Simulation summary

r2SCAN, of the electrons alone, at long wavelengths run on tetragonal Os2Ge3 [P-4c2, no. 116] finished: birefringence = 0.133, refractive index = 4.578
DFT-PBEsol run on rhombohedral InGeTe [R-3m, no. 166] finished: volume = 30.8 Å³/atom
DFT-r2SCAN run on tetragonal TbFe4Al8 [I4/mmm, no. 139] finished: shear modulus = 89 GPa, Young's modulus = 214 GPa
r2SCAN+U run on monoclinic CaV3O8 [P21/m, no. 11] (remark: the magnetic order is undecided) finished: net moment = 0.08 μB/atom
r2SCAN+rVV10 run on monoclinic ZrNbO4 [C2/m, no. 12] finished: net moment = 0.00 μB/atom
optB86b-vdW run on NbMoSe4 [Cm] finished: energy of formation = -0.77 eV/atom
BEEF-vdW run on tetragonal Sr2Cu6P5 [I4/mmm, no. 139], compare: mixture finished: formation energy in BEEF-vdW = -0.444 eV per atom, spread of the formation energy over BEEF-vdW's ensemble = 0.079 eV per atom, spread of the energy above the mixture of its competing phases = 17 meV per atom, share of the ensemble in which it lies below the mixture of its competing phases = 40 %
DFT-r2SCAN run on orthorhombic strontium indium oxide [Pnma, no. 62] finished: density = 6.81 g/cm³, energy above competing phases = -65 meV/atom, cohesive energy = 4.79 eV/atom
HSEsol run on orthorhombic Ba3Al2P4 [Pnma, no. 62] finished: energy of formation = -1.13 eV/atom
Meep, on r2SCAN run on Sc5Se4S [I4/m] finished: wire-grid extinction ratio at 365 nm = 6.7 dB, wire-grid transmittance at 365 nm = 80 %
DFT-r2SCAN run on (103)-oriented tetragonal Y5Cu2Bi surface [I4/mcm, no. 140] finished: surface energy = 1.08 J/m2
HSE06 with spin-orbit coupling run on chalcopyrite MgSiP2 [I-42d] finished: density-of-states mass of the n side's electrons = 0.39 mₑ, calculated excess of its least direct gap over that gap = 0.00 eV
r2SCAN+U run on triclinic K2Ni3Ge5O14 [P-1, no. 2] finished: energy of formation = -1.79 eV/atom
DFT-r2SCAN run on cubic TiOS [P213, no. 198] finished: bulk modulus = 153 GPa
strained cells' levels (r2SCAN, without spin-orbit coupling) run on wurtzite CdTe [P63mc] finished: electrons' deformation potential = 5.4 eV
HSE06+D3 run on orthorhombic YMoO3 [Pnma, no. 62] finished: calculated least direct gap = 2.57 eV, density = 6.57 g/cm³